Simulation summary

According to HSE06 ΔSCF on r2SCAN geometries, Ca on Ga's site next to Ti on Ga's site in beta-Ga2O3 (C2/m) (charge 0, on the Ga site with 6 O at 1.94 to 2.07 Å, atom: Ca with 6 O at 2.15 to 2.35 Å, part of the defect) (remark: such values missed their lab check, which had only other elements) has a core-level Ca 2p binding-energy shift (relative to Ca on Ga's site at charge -1) of 0.59 eV.